First-principles data

Formula & Case & Functional & Remark & Result \\
\hline
dehydrated amorphous SiO2 with 1.4 free OH groups per nm² and strained, exposed Si atoms & reaction MoO2Cl2 → MoO2Cl2* (in which the surface's O-Si bond parts) at a full inhibitor layer of butanethiol (bound by BuSH → C4H9S* + H*; 0.7 per nm²), 1.45 nm² cell & HSE06-D3(BJ)//r2SCAN+rVV10 & not checked against measurements; one patch of a glass that a learned potential made; the slab has a lower form & ΔE, separated reactants → adsorbed products -1.61 eV \\
amorphous InGaZnO4 of low density (5.24 g/cm³) & O atom (bonded to 1 In and 2 Ga; 3.56 Å from the defect) at an O vacancy holding one H (charge -1; as H on metal; the missing O was bonded to 2 Ga and 1 Zn; nearest metals Ga at 1.8 Å, Zn at 2.0 Å, Ga at 2.8 Å, Zn at 3.1 Å and Zn at 3.6 Å) & HSE06 on r2SCAN geometries & such values missed their lab check; a learned potential made the glass; it may ionize in a larger cell; metals trap two of the electrons, and in HSE06 such forms are almost never as stable as charge +1 & ¹⁷O QCC (C_Q) 5.94 MHz \\
monoclinic hafnia & substitutional Sn impurity at the Hf site adjacent to a N interstitial, charge -3, on the O site with 3 Hf at 2.04 to 2.14 Å & DFT-r2SCAN & such values missed their lab check, which had only other elements & initial-state Hf 4f core-level binding energy shift relative to the pristine crystal for an atom 1.9 Å from the defect center -0.67 eV; initial-state Hf 4f core-level binding energy shift relative to the pristine crystal for an atom 2.0 Å from the defect center -0.95 eV; initial-state Hf 4f core-level binding energy shift relative to the pristine crystal for an atom 3.2 Å from the defect center -0.53 eV; initial-state Hf 4f core-level binding energy shift relative to the pristine crystal for an atom 3.8 Å from the defect center -0.55 eV \\
wurtzite gallium nitride & substitutional Fe impurity at the Ga site adjacent to the N vacancy, charge +3, spin 5/2, about C3v symmetry, nucleus: Ga with 4 N at 1.93 to 2.08 Å, 4.41 Å from the atom with the most spin & r2SCAN on HSE06 geometries & - & ⁶⁹Ga quadrupolar coupling constant CQ 30.1 MHz; site spin magnetisation (Voronoi-cell integration) 0.021 electrons \\
CH3C(CH)C(CH2)CH2 adsorbate on Ru(10-15) & - & rev-vdW-DF2 & - & Bader net charge Q_ads -0.69 e; adsorption-induced work function shift Δφ for a surface area of 1.35 nm² per adsorbate -0.48 eV; highest harmonic wavenumber of the adsorbate 3072 cm-1 \\